| compound | space group | case | method | result |
|---|---|---|---|---|
| TmRh4Ge2 (thulium rhodium germanide) | No. 62 | (001) facet, slab: large | RPBE | RPBE Ead(CO) -1.781 eV |
| W3Ru5B2 (tungsten ruthenium boride) | No. 127 | (110) facet | r²SCAN+rVV10 | surface energy σ 3.06 J m⁻² |